Task: estimate the r2SCAN+U result for URb$_{5}$O$_{5}$ [C2/m, monoclinic].
Answer: states at the Fermi level per eV per atom of its element (U 6d) 0.001, states at the Fermi level per eV per atom of its element (U 5f) 0.015 and states at the Fermi level per eV per atom of its element (O 2p) 0.008

Q: What does r2SCAN give for Ga$_{6}$IrMg$_{2}$ [P$\bar{3}$m1, trigonal]?
A: The states at the Fermi level per eV per atom of its element (Ir 5d) is 0.35, the states at the Fermi level per eV per atom of its element (Ga 4s) is 0.077 and the states at the Fermi level per eV per atom of its element (Ga 4p) is 0.23.

Q: What does r2SCAN give for AuLi$_{3}$ [Fm$\bar{3}$m, cubic]?
A: The states at the Fermi level per eV per atom of its element (Au 5d) is 0.032.

Task: estimate the r2SCAN result for Pt$_{6}$PdRh [P4/mmm, tetragonal].
Answer: states at the Fermi level per eV per atom of its element (Rh 4d) 1.35, states at the Fermi level per eV per atom of its element (Pd 4d) 0.93 and states at the Fermi level per eV per atom of its element (Pt 5d) 1.09

Q: What does r2SCAN give for Ga$_{2}$Cu$_{3}$Ca [Cmcm, orthorhombic]?
A: The states at the Fermi level per eV per atom of its element (Ca 3d) is 0.44, the states at the Fermi level per eV per atom of its element (Cu 3d) is 0.089, the states at the Fermi level per eV per atom of its element (Ga 4s) is 0.045 and the states at the Fermi level per eV per atom of its element (Ga 4p) is 0.37.

Q: What does r2SCAN give for ZnAuSr [P$\bar{6}$m2, hexagonal]?
A: The states at the Fermi level per eV per atom of its element (Sr 4d) is 0.63, the states at the Fermi level per eV per atom of its element (Au 5d) is 0.050 and the states at the Fermi level per eV per atom of its element (Zn 3d) is 0.005.

Task: estimate the r2SCAN result for SnIn$_{5}$SrBa$_{4}$ [P$\bar{6}$m2, hexagonal].
Answer: states at the Fermi level per eV per atom of its element (Ba 5d) 0.30, states at the Fermi level per eV per atom of its element (Sr 4d) 0.14, states at the Fermi level per eV per atom of its element (In 5s) 0.020, states at the Fermi level per eV per atom of its element (In 5p) 0.27, states at the Fermi level per eV per atom of its element (Sn 5s) 0.005 and states at the Fermi level per eV per atom of its element (Sn 5p) 0.43

Q: What does r2SCAN give for TbFe2Si2 [I4/mmm]?
A: The states at the Fermi level per eV per atom of its element (Tb 5d) is 0.32, the states at the Fermi level per eV per atom of its element (Fe 3d) is 0.31 and the states at the Fermi level per eV per atom of its element (Si 3p) is 0.14.

Task: estimate the r2SCAN+rVV10 result for Ba$_{3}$Ge$_{2}$Bi$_{3}$ [C2/m, monoclinic].
Answer: states at the Fermi level per eV per atom of its element (Ba 5d) 0.23, states at the Fermi level per eV per atom of its element (Ge 4s) 0.052, states at the Fermi level per eV per atom of its element (Ge 4p) 0.41, states at the Fermi level per eV per atom of its element (Bi 6s) 0.041 and states at the Fermi level per eV per atom of its element (Bi 6p) 0.45

Q: What does r2SCAN give for AlZnAu$_{4}$ [C2/c, monoclinic]?
A: The states at the Fermi level per eV per atom of its element (Au 5d) is 0.071, the states at the Fermi level per eV per atom of its element (Zn 3d) is 0.006 and the states at the Fermi level per eV per atom of its element (Al 3p) is 0.35.

Task: estimate the r2SCAN result for Ag$_{2}$RhY$_{3}$ [P$\bar{3}$m1, trigonal].
Answer: states at the Fermi level per eV per atom of its element (Y 4d) 0.85, states at the Fermi level per eV per atom of its element (Rh 4d) 0.33 and states at the Fermi level per eV per atom of its element (Ag 4d) 0.081

Task: estimate the r2SCAN result for Al$_{5}$Ti$_{3}$ [P4/mmm, tetragonal].
Answer: states at the Fermi level per eV per atom of its element (Ti 3d) 1.26 and states at the Fermi level per eV per atom of its element (Al 3p) 0.14

Task: estimate the r2SCAN result for CdPd$_{2}$Zr [Fm$\bar{3}$m, cubic].
Answer: states at the Fermi level per eV per atom of its element (Zr 4d) 1.19, states at the Fermi level per eV per atom of its element (Pd 4d) 0.24 and states at the Fermi level per eV per atom of its element (Cd 4d) 0.011

Q: What does r2SCAN give for MoV$_{2}$ [C2/m, monoclinic]?
A: The states at the Fermi level per eV per atom of its element (V 3d) is 1.08 and the states at the Fermi level per eV per atom of its element (Mo 4d) is 0.51.

Task: estimate the r2SCAN result for Sn$_{3}$Pt$_{2}$PdYbLa$_{2}$ [Amm2, orthorhombic].
Answer: states at the Fermi level per eV per atom of its element (Sn 5s) 0.029 and states at the Fermi level per eV per atom of its element (Sn 5p) 0.25

Task: estimate the r2SCAN result for CoFeCrGe [Imm2, orthorhombic].
Answer: states at the Fermi level per eV per atom of its element (Cr 3d) 0.58, states at the Fermi level per eV per atom of its element (Fe 3d) 0.43, states at the Fermi level per eV per atom of its element (Co 3d) 0.34, states at the Fermi level per eV per atom of its element (Ge 4s) 0.014 and states at the Fermi level per eV per atom of its element (Ge 4p) 0.096

Task: estimate the r2SCAN result for Ga$_{2}$InSr$_{2}$ [P4/mbm, tetragonal].
Answer: states at the Fermi level per eV per atom of its element (Sr 4d) 0.72, states at the Fermi level per eV per atom of its element (In 5s) 0.034, states at the Fermi level per eV per atom of its element (In 5p) 0.54, states at the Fermi level per eV per atom of its element (Ga 4s) 0.051 and states at the Fermi level per eV per atom of its element (Ga 4p) 0.75

Q: What does r2SCAN give for Al$_{3}$ZnHf$_{2}$ [P6$_{3}$/mmc, hexagonal]?
A: The states at the Fermi level per eV per atom of its element (Hf 5d) is 1.07, the states at the Fermi level per eV per atom of its element (Zn 3d) is 0.016 and the states at the Fermi level per eV per atom of its element (Al 3p) is 0.10.

Q: What does r2SCAN give for MAX-phase AuTi$_{3}$C$_{2}$?
A: The states at the Fermi level per eV per atom of its element (Ti 3d) is 0.84, the states at the Fermi level per eV per atom of its element (Au 5d) is 0.095 and the states at the Fermi level per eV per atom of its element (C 2p) is 0.093.

Task: estimate the r2SCAN result for Sr3MgRh2O9 [P-3m1].
Answer: states at the Fermi level per eV per atom of its element (Sr 4d) 0.034, states at the Fermi level per eV per atom of its element (Rh 4d) 0.70 and states at the Fermi level per eV per atom of its element (O 2p) 0.18

Q: What does r2SCAN+rVV10 give for TlAu$_{2}$Ba$_{6}$I$_{3}$ [C2/m, monoclinic]?
A: The states at the Fermi level per eV per atom of its element (Ba 5d) is 0.55, the states at the Fermi level per eV per atom of its element (Au 5d) is 0.018, the states at the Fermi level per eV per atom of its element (Tl 6s) is 0.008, the states at the Fermi level per eV per atom of its element (Tl 6p) is 0.82 and the states at the Fermi level per eV per atom of its element (I 5p) is 0.026.

Task: estimate the r2SCAN result for CoMnGe [P$\bar{6}$2m, hexagonal].
Answer: states at the Fermi level per eV per atom of its element (Mn 3d) 0.37, states at the Fermi level per eV per atom of its element (Co 3d) 0.56, states at the Fermi level per eV per atom of its element (Ge 4s) 0.039 and states at the Fermi level per eV per atom of its element (Ge 4p) 0.21

Task: estimate the r2SCAN result for AlNi$_{4}$Y [F$\bar{4}$3m, cubic].
Answer: states at the Fermi level per eV per atom of its element (Y 4d) 0.27, states at the Fermi level per eV per atom of its element (Ni 3d) 0.73 and states at the Fermi level per eV per atom of its element (Al 3p) 0.41

Task: estimate the r2SCAN result for Ir$_{2}$Mg$_{2}$B [Immm, orthorhombic].
Answer: states at the Fermi level per eV per atom of its element (Ir 5d) 0.23 and states at the Fermi level per eV per atom of its element (B 2p) 0.11

Q: What does r2SCAN give for Os$_{2}$Y$_{2}$Ge$_{2}$B [C2/m, monoclinic]?
A: The states at the Fermi level per eV per atom of its element (Y 4d) is 0.53, the states at the Fermi level per eV per atom of its element (Os 5d) is 0.38, the states at the Fermi level per eV per atom of its element (Ge 4s) is 0.021, the states at the Fermi level per eV per atom of its element (Ge 4p) is 0.11 and the states at the Fermi level per eV per atom of its element (B 2p) is 0.13.

Q: What does r2SCAN+rVV10 give for Hg$_{2}$GePo$_{4}$ [I$\bar{4}$, tetragonal]?
A: The states at the Fermi level per eV per atom of its element (Hg 5d) is 0.001, the states at the Fermi level per eV per atom of its element (Ge 4s) is 0.00, the states at the Fermi level per eV per atom of its element (Ge 4p) is 0.001 and the states at the Fermi level per eV per atom of its element (Po 6p) is 0.012.

Q: What does r2SCAN give for Ni$_{4}$YbB [P6/mmm, hexagonal]?
A: The states at the Fermi level per eV per atom of its element (Yb 5d) is 0.21, the states at the Fermi level per eV per atom of its element (Yb 4f) is 3.79, the states at the Fermi level per eV per atom of its element (Ni 3d) is 0.46 and the states at the Fermi level per eV per atom of its element (B 2p) is 0.17.

Q: What does r2SCAN give for Al$_{6}$AuY$_{2}$Si$_{4}$ [R$\bar{3}$m, rhombohedral]?
A: The states at the Fermi level per eV per atom of its element (Y 4d) is 0.53, the states at the Fermi level per eV per atom of its element (Au 5d) is 0.023, the states at the Fermi level per eV per atom of its element (Al 3p) is 0.12 and the states at the Fermi level per eV per atom of its element (Si 3p) is 0.11.

Task: estimate the r2SCAN result for BaAg3As2 [C2/m].
Answer: states at the Fermi level per eV per atom of its element (Ba 5d) 0.16, states at the Fermi level per eV per atom of its element (Ag 4d) 0.051, states at the Fermi level per eV per atom of its element (As 4s) 0.030 and states at the Fermi level per eV per atom of its element (As 4p) 0.36

Q: What does r2SCAN give for InAu [Cmcm, orthorhombic]?
A: The states at the Fermi level per eV per atom of its element (Au 5d) is 0.066, the states at the Fermi level per eV per atom of its element (In 5s) is 0.11 and the states at the Fermi level per eV per atom of its element (In 5p) is 0.31.

Q: What does r2SCAN give for Ta3V2Ga3 [P63/mcm]?
A: The states at the Fermi level per eV per atom of its element (Ta 5d) is 0.62, the states at the Fermi level per eV per atom of its element (V 3d) is 0.60, the states at the Fermi level per eV per atom of its element (Ga 4s) is 0.036 and the states at the Fermi level per eV per atom of its element (Ga 4p) is 0.084.

Task: estimate the r2SCAN result for Zn$_{3}$Ba$_{4}$Ge$_{5}$ [P$\bar{6}$m2, hexagonal].
Answer: states at the Fermi level per eV per atom of its element (Ba 5d) 0.24, states at the Fermi level per eV per atom of its element (Zn 3d) 0.007, states at the Fermi level per eV per atom of its element (Ge 4s) 0.040 and states at the Fermi level per eV per atom of its element (Ge 4p) 0.30